Simulation summary

r2SCAN meta-GGA predicts that cubic Fe2Pd [Fd-3m] has a shear modulus of 86 GPa and a Young modulus of 222 GPa.
r2SCAN meta-GGA gives cubic ZrMnFe4 [F-43m] a shear modulus of 60 GPa and a Young modulus of 156 GPa.
r²SCAN+rVV10 gives Sn4Si2Se3S5 [P1] a shear modulus of 12 GPa and a Young modulus of 30 GPa.
r²SCAN+rVV10 gives cubic TmSb [Fm-3m] a shear modulus of 44.9 GPa and a Young modulus of 111 GPa.
r²SCAN+rVV10 predicts that monoclinic Sr3NdO4 [P2/c] has a shear modulus of 67 GPa and a Young modulus of 166 GPa.
r2SCAN meta-GGA predicts that TlMoBr4 [P21/c] has a shear modulus of 7 GPa and a Young modulus of 17 GPa.
r2SCAN meta-GGA predicts that tetragonal ZnAl2SiN4 [I-42m] has a shear modulus of 130 GPa and a Young modulus of 325 GPa.
r²SCAN+rVV10 predicts that orthorhombic Cd5Ga2Sb2S5 [Imm2] has a shear modulus of 21 GPa and a Young modulus of 55 GPa.
r2SCAN meta-GGA gives monoclinic CsAgIn2Te4 [C2/c] a shear modulus of 9 GPa and a Young modulus of 23 GPa.
r²SCAN+rVV10 predicts that rhombohedral WMoS4 [R-3m] has a shear modulus of 36 GPa and a Young modulus of 88 GPa.
r²SCAN+rVV10 gives rhombohedral KTlBi2Te4 [R-3m] a shear modulus of 19 GPa and a Young modulus of 47 GPa.
r2SCAN meta-GGA gives monoclinic LiYMgMoN4 [Pc] a shear modulus of 30 GPa and a Young modulus of 82 GPa.
r2SCAN meta-GGA gives NaInSb3As [Pnma] a shear modulus of 14 GPa and a Young modulus of 35 GPa.
r2SCAN meta-GGA gives trigonal AlAsO4 [P3221] a shear modulus of 27 GPa and a Young modulus of 64 GPa.
r2SCAN meta-GGA predicts that tetragonal CoNiBe2 [P4/mmm] has a shear modulus of 136 GPa and a Young modulus of 335 GPa.
r2SCAN meta-GGA predicts that tetragonal TiRu2O6 [P42/mnm] has a shear modulus of 103 GPa and a Young modulus of 272 GPa.